First-principles data

Task: estimate the r2SCAN + SOC result for tetragonal SrMnAuP [P4/nmm].
Answer: MAE/V 0.17 MJ/m³ and MCA energy 0.089 meV per magnetic atom

Q: What does r2SCAN give for hexagonal MgIrB [P6_222]?
A: The principal EFG component Vzz at the Ir site is 29.3 ×10²¹ V/m², the asymmetry parameter of the electric field gradient at Ir is 0.05, the modulus of the iridium nuclear quadrupole coupling e²Qq/h is 577 MHz and the frequency of the uppermost Ir NQR line is 289 MHz.

Task: estimate the r2SCAN + SOC result for tetragonal Pd3Pt2Au [P4/mmm].
Answer: MAE/V 0.96 MJ/m³ and MCA energy 0.11 meV per magnetic atom

Q: What does r2SCAN give for monoclinic Ba8Ir2Au [C2/m]?
A: The principal EFG component Vzz at the Ir site is -11.3 ×10²¹ V/m², the asymmetry parameter of the electric field gradient at Ir is 0.33, the modulus of the iridium nuclear quadrupole coupling e²Qq/h is 222 MHz, the frequency of the uppermost Ir NQR line is 113 MHz, the principal EFG component Vzz at the Au site is 7.85 ×10²¹ V/m² and the asymmetry parameter of the electric field gradient at Au is 0.30.

Q: What does r2SCAN + SOC give for mobile electrons in orthorhombic Nb(S2)(P2S6) [Cmce]?
A: The maximum PF/τ at room temperature is 5.1 ×10¹⁰ W/(m K² s), the maximum PF/τ at 600 K is 7.8 ×10¹⁰ W/(m K² s) and the maximum PF/τ at 900 K is 9.2 ×10¹⁰ W/(m K² s).

Task: estimate the r2SCAN+rVV10 result for the Mössbauer hyperfine parameters of 197Au in trigonal Sr2AgAuBi2 [P3m1].
Answer: Au quadrupole splitting 3.05 mm/s, principal EFG component Vzz at the Au site 28.8 ×10²¹ V/m² and asymmetry parameter of the electric field gradient at Au 0.00

Q: What does r2SCAN give for monoclinic BiCrS2 [P2/c]?
A: The total magnetic moment per atom is 0.0 Bohr magnetons per atom.

Q: What does HSE06 give for trigonal AcRhSbO6 [P-31c]?
A: The computed lowest direct bandgap is 1.90 eV.

Q: What does r2SCAN + SOC give for tetragonal Co2RhPd [P4/mmm]?
A: The MAE/V is 0.74 MJ/m³, the MCA energy is 0.12 meV per magnetic atom, the magnetic anisotropy field HK is 1.5 T, the κ (magnetic hardness) is 0.78 and the upper bound on (BH)_max is 303 kJ/m³.

Q: What does r2SCAN + SOC give for orthorhombic Fe4Rh3Ir [Pmmm]?
A: The local orbital moment on Ir for spin quantisation along the c axis is 0.134 Bohr magnetons and the Ir orbital magnetic moment (spin quantization axis along b) is 0.136 Bohr magnetons.

Task: estimate the r2SCAN result for tetragonal SrMg9Au2 [I4_1/amd].
Answer: average net Bader charge per Mg atom 0.86 e

Task: estimate the r2SCAN result for tetragonal Cd3BeS4 [I-42m].
Answer: mean linear expansion coefficient α at 1300 K 7.6 ×10⁻⁶ K⁻¹

Q: What does r2SCAN+rVV10 shifted to the HSE06 gap give for CuClF4 [P2/c]?
A: The n(589 nm) is 0.85.

Task: estimate the r2SCAN+rVV10 result for L12 NbRh3(100)/cubic ZnGa2O4(100).
Answer: interface dipole potential -0.26 eV

Task: estimate the r2SCAN + SOC result for positive charge carriers (holes) in orthorhombic Ba2ZnS3 [Pnma].
Answer: thermopower S with 1e+21 carriers/cm³ at room temperature 50 uV/K

Task: estimate the r2SCAN result for Y6VBi2 [P-62m].
Answer: T_Curie 665 K

Task: estimate the GW (G0W0@r2SCAN) result for orthorhombic FeZrF6 [Immm].
Answer: computed lowest direct bandgap 4.68 eV

Task: estimate the DD-RSH-CAM result for F on S's site in Ir2S3 [Pbcn] (site 4c at 0 0.55 0.25).
Answer: trap level Et − Ev (1+/0) 0.81 eV and trap depth Ec − Et (1+/0) 0.78 eV

Task: estimate the r2SCAN+rVV10 result for rhombohedral CrP2Se6 [R3].
Answer: r.m.s. amplitude of thermal vibration of Cr along the c-axis at T = 298 K 0.121 angstrom, rms displacement of Cr perpendicular to c at 298 K 0.098 angstrom, r.m.s. amplitude of thermal vibration of P along the c-axis at T = 298 K 0.115 angstrom, rms displacement of P perpendicular to c at 298 K 0.099 angstrom, r.m.s. amplitude of thermal vibration of Se along the c-axis at T = 298 K 0.131 angstrom and rms displacement of Se perpendicular to c at 298 K 0.116 angstrom

Q: What does r2SCAN with HSE06 band edges give for an O self-interstitial in monoclinic zirconium titanate [P2/c] (in the growth that favours it most) (remark: further charges may be stable)?
A: The defect formation energy at the valence band maximum (q = +2) is 0.92 eV.

Q: What does r2SCAN+U+rVV10 give for triclinic Fe2OsCl8 [P-1]?
A: The E_above_hull is 25 meV atom⁻¹ and the calculated density is 3.85 g/cc.

Q: What does r2SCAN+rVV10 give for monoclinic MgHgTe2 [C2/c]?
A: The principal EFG component Vzz at the Hg site is -57.3 ×10²¹ V/m² and the asymmetry parameter of the electric field gradient at Hg is 0.12.

Q: What does r2SCAN give for rhombohedral TlTi2(PO4)3 [R-3c] (at 300 K)?
A: The anharmonic linewidth/frequency (heat-capacity-weighted, %) is 2.8.

Q: What does r2SCAN+rVV10 give for orthorhombic RbCe2S4 [Pnma]?
A: The average QTAIM atomic volume of Rb is 26.3 Å^3, the average QTAIM atomic volume of Ce is 19.6 Å^3 and the average QTAIM atomic volume of S is 32.1 Å^3.